Simulation summary

With SevenNet-0 (machine-learned potential), we obtain for TaLiTe2 (P6_3/mmc, No. 194) a compression modulus of 50 GPa.
Calculations on SnPb7S8 (Fm-3m, No. 225) with SOGGA yield a compression modulus of 61 GPa.